Simulation summary

Calculations on an R-type GaS bilayer shifted halfway from AbbA BccB to AbbA CaaC stacking (biaxial strain ε = +4%, site order: bottom to top, uppercase = anion) with optB86b-vdW (remark: not checked against measurements) yield a relative stacking energy (AbbA BccB set to zero) of 17.42 meV per unit cell and a vdW gap d_vdW (atomic plane to atomic plane) of 3.193 Å. With optB86b-vdW, we obtain for a bilayer of GaSe-type GaInTe2 (Te-Ga-In-Te from the bottom) in AbbA AbbA stacking (stacking listed bottom to top, anions in uppercase) (remark: not checked against measurements; sensitive to the choice of valence shells) a relative stacking energy (AbbA BccB set to zero) of 102.51 meV per unit cell and a vdW gap d_vdW (atomic plane to atomic plane) of 4.157 Å. With optB86b-vdW, we obtain for a parallel bilayer of GaSe-type AlS midway between AbbA BccB and AbbA CaaC stacking (stacking listed bottom to top, anions in uppercase) (remark: not checked against measurements) a relative stacking energy (AbbA BccB set to zero) of 12.20 meV per unit cell and a vdW gap d_vdW (atomic plane to atomic plane) of 3.279 Å.